DFT results

crystal; symmetry; theory; bulk modulus [GPa]
LiTlAgInSe4; I-4; r2SCAN+rVV10; 41
LiIn5Se8; R-3m; r²SCAN; 56
chalcopyrite InAlAs2; -; r2SCAN+rVV10; 69
CsB3C2N2; P-6; r²SCAN; 77
Sr2MgPt2; Immm; r²SCAN; 64
Fe2Pd5Pt2; Cm; r²SCAN; 195
Bi2OS2; Pnma; r2SCAN+D4; 30
Pd9Au2Hg2InSb2; Amm2; r²SCAN; 137
CsPt5SnTe2; Pmma; r²SCAN; 50
Ce4Si3; I-43d; r2SCAN+rVV10; 44
Li6Cu4Zn4BeSi5S20; I-4; r²SCAN; 64
ScCuSb; R3m; r²SCAN; 90
SrNpO4; Cmmm; r²SCAN; 103
AgTaF8; Cmmm; r2SCAN+rVV10; 49
Hf3Ge2N2; P-3m1; r²SCAN; 170
LaScHf2N4; R-3m; r²SCAN; 208